Calculated properties

At the LC-ωPBE-D3(BJ)/SMD//B3LYP-D4 with no outer waters level, the aqueous conversion of [Bi(C4H4O6)(H2O)5]⁺ (distorted pentagonal bipyramidal, singlet, ligand bound by 1 alcohol O and 1 carboxyl O, protonated at alcohol O and carboxyl O) to [Bi(C4H4O6)(H2O)4]⁺ (octahedral, singlet, ligand bound by 1 alcohol O and 1 carboxyl O, protonated at alcohol O and carboxyl O) (balanced by liquid water; ligand, in any protonation state: L-tartrate) (remark: not checked against measurements) shows a standard Gibbs energy change (ΔG°, 25 °C) of -5.2 kJ/mol. According to LDA on rescaled PBEsol geometries, the B step (close-packed, with a triangular microfacet) on the (111) surface of NiSi2 (fluorite structure, unreconstructed, terrace ending in a whole Si-Ni-Si layer, one layer high, from the vicinal (110) surface with terraces 4.4 Å wide, second lowest-energy edge termination in PBEsol at midway chemical potentials, whose least coordinated atom is Ni with 4 neighbours, with 1 fewer Si atom per period than the crystal and its terraces would have) (remark: the same calculation in r2SCAN+rVV10 missed its lab check) has a step formation energy per period at chemical potentials midway between the elemental limits of 1406 meV, a ledge energy per unit length at the centre of the chemical potential window set by the pure elements of 370.6 meV/Å, a step formation energy per period in the Ni-rich limit (μ_Ni of pure Ni) of 1060 meV and a step formation energy per period in the Si-rich limit (μ_Si of pure Si) of 1751 meV. According to r²SCAN+rVV10//rev-vdW-DF2, solid W(C16H20)H2 (C16H20 has SMILES CC(C)(c1ccc[cH-]1)C(C)(C)c1ccc[cH-]1) (molecular crystal, C2/c symmetry, primitive-cell Z = 4, hypothetical structure with the Mo analogue as template) (remark: the same calculation in rev-vdW-DF2 missed its lab check on differences between like compounds) has a vibrationless sublimation energy Δ_subE at 0 K of 130.1 kJ/mol and a ΔH_subl at 298 K (est., static energy less 2RT) of 125.2 kJ/mol. According to r²SCAN-D4//ωB97X-D3(BJ), the formation of the GaH2⁺/I⁻ ion pair in electron collisions with free GaH2I molecules (remark: not checked against measurements) has a thermochemical onset at 0 K of 7.43 eV. At the rev-vdW-DF2 level, the reaction Ru(dmbd)(CO)3* → Ru(dmbd)(CO)2* + CO* on Ru(0001) precovered with 3.8 NH per nm² (1.59 nm² cell, dmbd: 2,3-dimethylbutadiene) (remark: this method missed its lab check on clean surfaces' barriers; it binds differently on the clean surface) shows a ΔETS relative to the clean surface (gas-phase reference for both) of 0.71 eV. According to DFT-LDA, tetragonal (P42/nmc) ZrO2 with Ti on 6.25% of the cation sites (clamped to the polar phase's (001) plane at -1% biaxial strain, in its own lowest orientation, one quasi-random Zr30Ti2O64 cell) (remark: not checked against measurements) has an ε∞ (mean) of 5.66. According to DFT-LDA, a 4-layer stack of MoS2 in AbA BcB AbA BcB stacking (sites lettered from the bottom, anions in capitals) (remark: not checked against measurements) has a cell parameter a (kept at the isolated-layer value) of 3.120 angstrom, a potential step (top vacuum minus bottom vacuum) of -84.9 mV and an out-of-plane 2D polarization (positive upward) of -0.752 pC/m. At the HSE06-D3(BJ)//r²SCAN+rVV10 level, the reaction O-[C3H9Si]* + ZnEt2 → O-ZnEt* + [C3H9Si]Et (ZnEt2 = diethylzinc) at a full inhibitor layer of (dimethylamino)trimethylsilane (bound by SiMe3(NMe2) + H* → SiC3H9* + C2H7N; 2.8 per nm²) on amorphous SiO2 surface with an OH density of 4.1 nm⁻² (1.45 nm² supercell) (remark: not checked against measurements; one patch of a glass that a learned potential made; the slab has a lower form) shows a saddle-point energy relative to the isolated reactants of 1.53 eV, a surface reaction barrier starting from the adsorbed state of 2.11 eV, a reaction energy with the products still adsorbed, referenced to the separated reactants of -0.46 eV and a reaction energy from the separated reactants to the separated products of 0.15 eV. According to r²SCAN+rVV10, one Ni atom on free-standing monolayer 1H-WSe2 with one Se vacancy in the upper face (remark: not checked against measurements; the path crosses beside the opening) has an Ea for penetration of the sheet from above, from the landing site of 2.89 eV and an Ea for penetration of the sheet from below, from the landing site of 1.16 eV. According to r²SCAN, Sc on Si's site in diamond cubic Si (space group Fd-3m) (net spin 0 μB at charge +1 and 1 μB at charge 0, in a metastable form at charge 0) (remark: it has rearranged away from the named sites; such values missed their lab check) has a Franck–Condon shift dFC in charge state +1, from the geometry of charge state 0 of 0.10 eV, a Huang–Rhys factor in charge state +1, starting from the geometry of charge state 0 of 5.3, an effective phonon energy at charge +1, +1/0 configuration coordinate of 20 meV, a Franck–Condon shift dFC in charge state 0, from the geometry of charge state +1 of 0.07 eV, a Huang–Rhys factor in charge state 0, starting from the geometry of charge state +1 of 4.3 and an effective phonon energy at charge 0, +1/0 configuration coordinate of 16 meV. At the scalar-relativistic r²SCAN level, an isolated pair of neutral Ru and I atoms (lowest electronic state found) shows a highest occupied molecular orbital energy at a separation of 0.35 Å of -4.04 eV, a highest occupied molecular orbital energy at a separation of 0.4 Å of -3.40 eV, a highest occupied molecular orbital energy at a separation of 0.45 Å of -4.85 eV, a highest occupied molecular orbital energy at a separation of 0.5 Å of -4.94 eV, a highest occupied molecular orbital energy at a separation of 0.6 Å of -3.83 eV and a highest occupied molecular orbital energy at a separation of 0.7 Å of -2.93 eV. According to transition-state theory on optB88-vdW//r²SCAN+rVV10 (no better than guessing on published processes), the initial uptake of tricarbonyl(trimethylenemethane)ruthenium after the inhibitor (dimethylamino)trimethylsilane (100 Pa; a layer with a one-molecule gap in each cell wherever it stays) on clean Co(0001) vs. amorphous SiO2 with 4.1 OH/nm² (under 10 Pa of precursor) (remark: r2SCAN+rVV10 missed its lab check on sticking probabilities; first steps on ideal surfaces, not a film's selectivity; one patch of a glass that a learned potential made; the reference surface relaxed to a lower form; the slab has a lower form; this approach missed its lab check on selectivity; uptake on Co(0001) may be too high; uptake on SiO2 is rough) has a log10[uptake rate on Co(0001) / uptake rate on SiO2] at 150 °C of 15.8. According to r²SCAN, a Ga atom (bonded to 4 O; 3.88 Å from the defect) at interstitial H (charge +1; as a hydroxyl; nearest metals Ga at 2.3 Å, Zn at 2.6 Å, In at 2.6 Å, Zn at 3.1 Å and Zn at 3.4 Å) in a-InGaZnO4 at a low density of 5.24 g/cm³ (remark: not checked against measurements; a learned potential made the glass; without the cell's charged background, about 0.2 eV higher per unit of positive charge; with the core hole its sign may differ) has an initial-state ΔBE(Ga 1s) vs. the Ga mean in the defect-free film of -0.01 eV and an initial-state contribution to the Ga 1s binding energy shift, referenced to the same atom with no defect present of 0.06 eV. At the r²SCAN+rVV10 level, a single Ti adatom on bare β-Mo2N(001) (unreacted with the surface) (remark: this method missed its lab check; the slab's magnetism may be an artefact) shows an atomic binding energy to the surface, referenced to the atom in vacuum (positive if bound) of 4.08 eV. According to HSE06-D3(BJ)//r²SCAN+rVV10, the reaction OH* + BuSH → SBu* + H2O (BuSH = butanethiol) on β-Si3N4(0001) with 6.0 OH and 6.0 NH per nm² (1.50 nm² cell) (remark: not checked against measurements; the slab has a lower form) has a reaction energy with the products still adsorbed, referenced to the separated reactants of 0.17 eV, a reaction energy from the separated reactants to the separated products of 0.60 eV, an annealed-surface reaction energy, separated reactants to separated products of 0.19 eV and a byproduct desorption energy, E_des of 0.43 eV. According to DFT-LDA, charge-compensated Sb-doped tetragonal Hf0.5Zr0.5O2 (P42/nmc) with Sb on 6.25% of cation sites and vacancies on 1.56% of O sites (unstressed, disorder represented by a single Hf15Zr15Sb2O63 quasirandom cell) (remark: not checked against measurements; the tetragonal cell is distorted, and is tetragonal only on average) has a shortest edge length of the pseudo-cubic unit cell of 5.042 angstrom, a length of the middle pseudocubic axis of 5.047 angstrom and a largest pseudocubic lattice parameter of 5.141 angstrom. According to GGA-PBEsol, the band of the skeletal bend at Hf bonded to F and six O (mixed with the Hf-O stretch of OH bonded to two Hf; skeletal bend at OH bonded to two Hf; the 4th highest in wavenumber of 4 such; one mode per cell) at the reacting site after the step O-H* + WF6 → O-WF5* + HF on hydroxylated m-HfO2(-111) (2.3 terminal OH and 2.3 μ-OH per nm²) (cell area 1.3 nm²) (remark: not checked against measurements; the product may have lower forms; less sure, as it couples to atoms that were held) has an IR band intensity per simulation cell (electric field along the surface normal) of 0.3 km/mol. At the ωB97M-V without VV10//ωB97X-D3(BJ) level, gaseous AlCl2(hfac) (name: dichloro(hexafluoroacetylacetonato)aluminium) (remark: not checked against measurements) shows a mean electronic polarisability at zero frequency of 17.9 Å^3. According to r²SCAN, an O atom (neighbours Ga at 1.81 Å (which has 3 O), Zn at 1.99 Å (4 O), Zn at 2.11 Å (4 O), In at 2.30 Å (6 O); 3.06 Å from the defect) at an O vacancy (charge +1; the missing O was bonded to 1 In and 2 Ga; nearest metals Ga at 1.8 Å, Ga at 1.8 Å, In at 2.3 Å, Zn at 3.1 Å and Ga at 3.4 Å) in a-In–Ga–Zn–O with cation ratio In:Ga:Zn = 1:1:2 (remark: a learned potential made the glass; this form is never the stable one in HSE06) has a s-orbital spin population in the atom's PAW sphere of 0.003 electrons and a p-electron spin moment of the atom within its PAW sphere of 0.045 electrons. At the r²SCAN+rVV10 level, HfCp(NMe2)3 adsorbed on bare θ-TaN(0001), ending in Ta (coverage 1.12 per nm², intact) (remark: the surface is metastable, as it has a lower form) shows an E_def,surf of 0.31 eV, an adsorbate distortion energy of 2.29 eV, an E_int between the deformed adsorbate and surface of -6.21 eV and a nonlocal vdW term of the adsorption energy of -1.50 eV. According to r²SCAN+rVV10, the reaction Si-CH3 + HCl → Si-Cl + CH4 of one molecule with one Si-CH3 bond in OSG (SiCOH) with two methyl groups per three Si atoms (modeled as Si27C18O45H54) (at one 1.85 Å bond picked for a low product, with the attacked Si bonded to 3 O and 1 C, and the leaving C to 3 H and 1 Si at angles of 111°, 111° and 111° to the bond, with the molecule beside it, before it reacts) (remark: the glass is a bond-switching model) has a q_Bader(attacked Si) of 3.16 e, a net Bader charge on the departing C of -0.79 e, a partial charge (Bader) on the molecule's Cl of -0.41 e and a q_Bader(transferred H) of 0.39 e. At the RPBE//rev-vdW-DF2 level, the H-transfer step from adsorbed CH3NC to the Cu(111) surface, CH3NC* → CH2NC* + H* shows a forward barrier Ea,fwd, referenced to the adsorbed reactant of 1.68 eV. According to r²SCAN+rVV10//rev-vdW-DF2, the decomposition of surface-bound MoF2 to surface-bound MoF and F on Mo(110) already carrying 3.6 F adatoms per nm² (surface cell area 1.12 nm²) (remark: the same calculation in rev-vdW-DF2 missed its lab check on clean surfaces' barriers) has a forward barrier Ea,fwd, referenced to the adsorbed reactant of 1.00 eV, a reverse reaction barrier with respect to separately adsorbed products of 0.74 eV and a ΔETS relative to the clean surface (gas-phase reference for both) of -0.06 eV. At the r²SCAN level, interstitial Cl in Al3Sc (space group Pm-3m) (another low site, Cl next to 3 Al and 1 Sc, 1.67 Å from the nearest ideal Al site) shows a minimum Cl-Al distance of 2.23 angstrom and a minimum Cl-Sc distance of 2.45 angstrom.